DFT results

gaseous Ni(OMe)2, name: dimethoxonickel by ωB97M-V//ωB97X-D3(BJ) (remark: the singlet is spin-contaminated, so the true gap is probably about twice this) → singlet–triplet electronic energy gap (ES − ET) 0.55 eV
a 2-atom Pt cluster on Si(100)-(2×1), with one H on each dimer atom, lowest form found, including any reaction with the surface by DFT-PBEsol (remark: the same calculation in r2SCAN+rVV10 missed its lab check; it reacts with the surface, and a lower structure may well be missing; the program warned about an electronic state) → Eb = (E_slab + n E_atom − E_cluster/slab)/n 5.69 eV
amorphous phase of In-Ga-Zn-O with 3:1:1 cation stoichiometry, In atom (neighbours O at 2.10, 2.12, 2.13, 2.20 and 2.23 Å; nearest metal Zn at 2.87 Å; 2.47 Å from the defect) at interstitial H (charge +1; as a hydroxyl; nearest metals In at 2.5 Å, Zn at 2.6 Å, In at 2.8 Å, In at 2.8 Å and Zn at 2.8 Å) by HSE06 ΔSCF on r2SCAN geometries (remark: not checked against measurements; a learned potential made the glass; includes a lasting rearrangement of the glass; without the cell's charged background, about 0.2 eV higher per unit of positive charge) → In 3d core-level binding energy shift relative to the In average in the defect-free film 0.27 eV
IGZO (InGaZnO₄) (P2/m, monoclinic), complex formed by a Zn-on-Ga antisite defect and an O-site vacancy, cation-ordered cell, O site with 2 Ga + 2 Zn neighbours and average bond length 1.99 Å, M = 1 μB at charge 0, M = 0 μB at charge -1 by DFT (r2SCAN) (remark: one charge is never the lowest (negative U); one charge would lose its carrier to a band; such barriers missed their lab check, and real ones can be far lower) → classical electron-capture energy barrier from the crossing of the configuration-coordinate curves, initial charge 0 0.30 eV, classical barrier for hole capture at charge state -1 (configuration-coordinate diagram) 0.19 eV
amorphous phase of In-Ga-Zn-O with 2:1:1 cation stoichiometry, In atom (bonded to 6 O; 3.48 Å from the defect) at an O vacancy (charge +2; the missing O was bonded to 3 In and 1 Zn; nearest metals Zn at 2.1 Å, In at 2.2 Å, In at 2.8 Å, In at 2.9 Å and Ga at 3.1 Å) by DFT (r2SCAN) (remark: not checked against measurements; a learned potential made the glass; includes a lasting rearrangement of the glass; without the cell's charged background, about 0.2 eV higher per unit of positive charge; with the core hole its sign may differ) → initial-state In 1s core-level shift (CLS) from the mean In binding energy in the defect-free film -0.04 eV, In 1s binding energy shift without final-state effects, relative to the same atom in the absence of the defect 0.14 eV
amorphous phase of In-Ga-Zn-O with 1:2:1 cation stoichiometry, Ga atom (neighbours O at 1.79, 1.80, 1.85 and 1.89 Å; nearest metal Ga at 2.90 Å; 2.4 Å from the defect) at interstitial H (charge +1; as a hydroxyl; nearest metals Ga at 2.4 Å, In at 2.6 Å, In at 2.7 Å, In at 2.9 Å and In at 3.0 Å) by LAK ΔSCF on r2SCAN geometries (remark: not checked against measurements; a learned potential made the glass; without the cell's charged background, about 0.2 eV higher per unit of positive charge) → Ga 2p core-level binding energy shift relative to the Ga average in the defect-free film 0.05 eV
amorphous SiO2 with 4.1 OH per nm², reaction O-H* + Mo(NtBu)2(NMe2)2 → O-Mo(NtBu)2(NMe2)* + HNMe2 (Mo(NtBu)2(NMe2)2 = bis(tert-butylimido)bis(dimethylamido)molybdenum) at a full inhibitor layer of trimethoxy(propyl)silane (bound by Si(nPr)(OMe)3 + H* → SiC5H13O2* + CH4O; 2.8 per nm²), 1.45 nm² cell, gas at 10 Pa by transition-state theory on optB88-vdW//r2SCAN+rVV10 (remark: not checked against measurements; from a constrained structure, not a true saddle; one patch of a glass that a learned potential made; the final products' energy is unknown; the slab has a lower form; with estimated vibrations) → log10(net TOF / s⁻¹) at 150 °C, without competing reactions -58.3, log10(net TOF / s⁻¹) at 250 °C, without competing reactions -48.7, log10(net TOF / s⁻¹) at 350 °C, without competing reactions -42.2
NH₂/NH-terminated β-Si₃N₄(0001) (6.0 NH₂ nm⁻², 6.0 NH nm⁻²), gain peak (mostly the N-H stretch of hydrogen-bonded NH bonded to two Si; the higher in wavenumber of 2 such) in the infrared difference spectrum (after less before, reacting groups only, field normal to the surface, 20 cm-1 line width) of the step N-H* + Si(nPr)Cl3 → N-Si(nPr)Cl2* + HCl, cell covering 1.5 square nanometres by r2SCAN+rVV10 (remark: such values missed their lab check in r2SCAN+rVV10; the product may have lower forms) → harmonic vibrational frequency 3309 cm^-1